Formula	Space group	Case	Functional	Average transverse strain [%]
tin silicide Sn$_{7}$Si$_{5}$	P3m1	uniaxially strained by -2.4% along [11$\bar{2}$0]	DFT-PBEsol	0.694
NbW$_{3}$S$_{7}$Se	P3m1	uniaxially strained by -0.8% along [11$\bar{2}$0]	r2SCAN+D3(BJ)	0.154
Sc2InAlN4	R-3m	+1% uniaxial strain along [0001]	DFT-PBEsol	-0.184
tetragonal BaFe$_{2}$As$_{2}$	I4/mmm	uniaxially strained by +1.6% along [001]	DFT-PBEsol	-0.506
calcite-type FeCO$_{3}$	-	uniaxially strained by -1.5% along [1$\bar{1}$00]	DFT-r2SCAN	0.565
gallium scandium oxide GaScO$_{3}$	R3c	uniaxially strained by +0.8% along [11$\bar{2}$0]	DFT-PBE	-0.262
18R-ZnS	-	uniaxially strained by -1% along [0001]	DFT-PBEsol	0.256
Fe-Co-Pt-Ni compound FeCo$_{3}$PtNi$_{3}$	P$\bar{4}$m2	uniaxially strained by +0.8% along [001]	DFT-PBEsol	-0.306
SrCaCu2Sb2	P-3m1	-2% uniaxial strain along [0001]	DFT-PBE	0.304
NaAgO	I4/mmm	+2% uniaxial strain along [001]	DFT-PBE	-0.340
Cd$_{2}$Zn$_{2}$S$_{3}$Se	R3m	uniaxially strained by +3% along [0001]	DFT-r2SCAN	-0.882
Cu$_{2}$Co$_{2}$AsSb	P4mm	uniaxially strained by +1.5% along [110]	DFT-PBE	-0.413